First-principles data

## monoclinic ZnSeCl [P2_1/m, monoclinic]
PBE+D3(BJ) results
remark: doubtful
density of states within about 0.2 eV of the Fermi level: 0.137 states/eV per atom

## hexagonal MoSSe [P-6m2, hexagonal], (0001) biaxial strain, ε = +1.2%
PBE+D3(BJ) results
electron effective mass: 0.61 electron masses

## Ba2PbTiO6 [Fm-3m]
MACE-MPA-0 (machine-learned potential) results
shear modulus (Hill average): 72.59 GPa
Young's modulus (Hill average): 183.8 GPa
elastic constant C11: 226.8 GPa
elastic constant C12: 83.01 GPa
elastic constant C44: 73.04 GPa
Poisson's ratio (Hill average): 0.266

## tetragonal Ru2BiNaO6 [P4mm, tetragonal]
PBE results
lattice constant a: 5.780 Å
lattice constant c: 3.769 Å
density: 6.992 g/cm³
mean distance to the nearest neighbour: 2.054 Å
shortest distance from Ru to another atom: 1.865 Å

## Cu2InScO4 [P-3m1]
PBEsol results
remark: doubtful
mean electronic relative permittivity: 5.856
long-wavelength refractive index (mean over directions): 2.420

## GaAlN2 [P3m1], -1.5% uniaxial strain along [0001]
PBE results
remark: without LO-TO splitting
highest zone-center phonon: 702 cm⁻¹

## hexagonal AlP3N4 [P-6m2, hexagonal]
r2SCAN+rVV10 results
density of states within about 0.2 eV of the Fermi level: 0.257 states/eV per atom

## rhombohedral LaRbS2 [R-3m, rhombohedral], (10-10) biaxial strain, ε = -2.4%
HSE06@PBE results
calculated smallest direct gap: 3.698 eV

## La2SnN2S2 [P-6m2]
r2SCAN results
volume: 20.5 Å³ per atom

## rhombohedral Ti2SrBaO6 [R3m, rhombohedral], (0001) biaxial strain, ε = +2%
PBEsol+U results
hole mass (harmonic mean over directions): 1.244 m_e

## tetragonal Ni3Co4Fe7 [P4/mmm, tetragonal], -2.25% strain along [001], no Poisson relaxation
PBEsol results
magnetic moment: 1.96 μB per atom

## Sr3HfTi2O9 [P4/mmm]
PBE results
lattice constant a: 4.028 Å
lattice constant c: 11.98 Å
density: 5.822 g/cm³
mean distance to the nearest neighbour: 2.141 Å
shortest distance from O to its first shell of neighbours: 1.930 Å
longest distance from O to its first shell of neighbours: 2.109 Å

## wurtzite-derived ZnSiN2, [010] axis strained uniaxially by -1%
PBEsol results
remark: doubtful
hole mass (harmonic mean over directions): 1.101 m_e

## Al3P2As [P3m1]
SevenNet-0 (machine-learned potential) results
elastic constant C44: 30.77 GPa
Poisson's ratio (Hill average): 0.316
Vickers hardness (empirical estimate): 5.290 GPa
longitudinal speed of sound in a polycrystal: 6.832 km/s
transverse speed of sound in a polycrystal: 3.546 km/s
elastic Debye temperature: 424.0 K

## MgCd2ZnTe4 [P3m1]
r2SCAN results
electron effective mass: 0.13 electron masses

## GeSb2Se2Te2 [R-3m], -1.5% biaxial strain in the (0001) plane
PBEsol results
volume: 26.0 Å³ per atom